| compound | case | functional | remark | segregation energy from an interstitial site in bulk Ru (negative if bound) [eV] |
|---|---|---|---|---|
| C solute at the (11$\bar{2}$3)[1$\bar{1}$00] symmetrical tilt grain boundary in hcp Ru | Ru substitutional site, 0.3 Å off the boundary plane, 1 solute/0.83 nm² | r2SCAN | this method missed its lab check | 0.23 |